| compound | case | theory | remark | electronic density of states at the Fermi energy [states/(eV atom)] | energy above the P213 crystal [eV/atom] |
|---|---|---|---|---|---|
| a-PdAl | melt-quenched | PBEsol | a learned potential made the glass | 0.30 | 0.213 |